Simulation summary

an Y(SeO₃)F(001) slab (P2₁/m) (outermost layer YF, subsurface 2 O, from the bulk band edges) was studied in r²SCAN, where its ionisation energy equals 6.0 eV.
Within HSE, the (0001) surface plane of rubidium thulium sulfide RbTmS₂ (R3̄m) (outermost layer a half layer of Rb, subsurface S, from the bulk band edges) (remark: The ionisation energy lies outside the usual range, so it may be wrong; 4f levels left out) is found to have an ionisation energy of 2.0 eV.